Q: What does PBEsol+D3(BJ) give for tetragonal BaO2 in I4/mmm?
A: The hole effective mass m$_h$* harmonically averaged over directions is 3.070 m_e.

Task: estimate the WC result for K$_5$AuO$_2$I$_2$ in #55 (external pressure of 4 GPa) (remark: doubtful: the result may have an error that comes from the set-up or the analysis).
Answer: hole effective mass m$_h$* harmonically averaged over directions 3.784 m_e

Q: What does WC give for Li$_2$TaNbO$_6$ in #25 (remark: doubtful)?
A: The hole effective mass m$_h$* harmonically averaged over directions is 1.671 m_e.

Q: What does LDA give for GeTi$_3$O$_8$ in #149 (-3% [0001] uniaxial strain) (remark: doubtful)?
A: The hole effective mass m$_h$* harmonically averaged over directions is 1.734 m_e.

Task: estimate the PBEsol result for Hf$_3$ZrO$_8$ in #1 (remark: doubtful).
Answer: hole effective mass m$_h$* harmonically averaged over directions 2.596 m_e

Task: estimate the PBEsol result for GaAl3O6 in Cm (+0.75% biaxial strain in the (001) plane) (remark: doubtful).
Answer: hole effective mass m$_h$* harmonically averaged over directions 3.849 m_e

Q: What does WC give for InGaAl2N4 in Pm (+1% biaxial strain in the (001) plane)?
A: The hole effective mass m$_h$* harmonically averaged over directions is 0.525 m_e.

Task: estimate the PBE result for Bi2ZrWO8 in C2 (+2.4% biaxial strain in the (010) plane, other dimensions held).
Answer: hole effective mass m$_h$* harmonically averaged over directions 0.816 m_e

Q: What does LAK give for Pb$_4$Sn$_3$S$_5$Se$_2$ in #160 (remark: doubtful)?
A: The hole effective mass m$_h$* harmonically averaged over directions is 0.132 m_e.

Task: estimate the r²SCAN result for BaSrZrSnO6 in P4/nmm (remark: doubtful).
Answer: hole effective mass m$_h$* harmonically averaged over directions 1.245 m_e

Q: What does PBEsol give for MgGeO3 in C2/m (remark: doubtful)?
A: The hole effective mass m$_h$* harmonically averaged over directions is 7.672 m_e.

Q: What does PBE give for GaAlS$_3$ in #9?
A: The hole effective mass m$_h$* harmonically averaged over directions is 1.444 m_e.

Task: estimate the LDA result for SnPbHf2O6 in Amm2 (+2% biaxial strain in the (010) plane, other dimensions held).
Answer: hole effective mass m$_h$* harmonically averaged over directions 0.600 m_e, energy relative to the unstrained structure 10.32 meV atom⁻¹ and mean in-plane stress σ$_∥$ (positive = tensile) 6.198 GPa

Task: estimate the PBE result for Sr$_2$YSbO$_6$ in #225.
Answer: hole effective mass m$_h$* harmonically averaged over directions 1.354 m_e

Task: estimate the PBEsol result for BaSnHf$_2$O$_6$ in #25 (biaxially strained by +0.8% in the (001) plane) (remark: doubtful).
Answer: hole effective mass m$_h$* harmonically averaged over directions 2.261 m_e

Task: estimate the vdW-DF2 result for VAsO5 in P-1 (+1% biaxial strain in the (001) plane) (remark: doubtful).
Answer: hole effective mass m$_h$* harmonically averaged over directions 6.401 m_e

Task: estimate the PBE+D4 result for Mg$_2$TlAlCl$_8$ in #65 (remark: doubtful).
Answer: hole effective mass m$_h$* harmonically averaged over directions 0.836 m_e

Task: estimate the PBE result for Si$_2$CO$_6$ in #5.
Answer: hole effective mass m$_h$* harmonically averaged over directions 2.696 m_e, isotropic shear modulus μ (Hill approximation) 65.33 GPa, VRH Young's modulus 154.6 GPa, Poisson's ratio (Voigt–Reuss–Hill average) 0.183 and longitudinal wave speed c$_L$ in a polycrystal 7.711 km/s

Task: estimate the revPBE result for InCu$_7$O$_4$ in #12.
Answer: hole effective mass m$_h$* harmonically averaged over directions 1.493 m_e

Q: What does PBE+D3(BJ) give for Pb$_2$CaI$_6$ in #156 (+1.5% biaxial (0001) strain at constant perpendicular cell length)?
A: The hole effective mass m$_h$* harmonically averaged over directions is 1.017 m_e, the energy relative to the unstrained structure is 1.909 meV atom⁻¹ and the mean in-plane stress σ$_∥$ (positive = tensile) is 0.504 GPa.

Q: What does PBE give for wolframite-type nickel tungstate (remark: doubtful)?
A: The hole effective mass m$_h$* harmonically averaged over directions is 2.444 m_e.

Task: estimate the PBEsol result for rhombohedral barium titanate (+0.8% [0001] uniaxial strain) (remark: doubtful).
Answer: hole effective mass m$_h$* harmonically averaged over directions 1.163 m_e

Q: What does PBE+D3(BJ) give for In4Se3S in P3m1 (+1% uniaxial strain along [1-100], other dimensions held)?
A: The hole effective mass m$_h$* harmonically averaged over directions is 0.120 m_e, the energy relative to the unstrained structure is 0.336 meV atom⁻¹ and the uniaxial tensile stress (negative in compression) is 0.662 GPa.

Q: What does PBE give for YScAlInN$_4$ in #8 (+1.2% [001] uniaxial strain)?
A: The hole effective mass m$_h$* harmonically averaged over directions is 0.658 m_e, the energy relative to the unstrained structure is 0.620 meV atom⁻¹ and the uniaxial tensile stress (negative in compression) is 1.417 GPa.